Computed values

formula, symmetry, system, functional, strain perpendicular to the (11-20) plane [%]
Lu-Sc-In compound Lu2ScIn9, "P-3m1, trigonal", -1.6% biaxial strain in the (11-20) plane, DFT (PBE), 1.456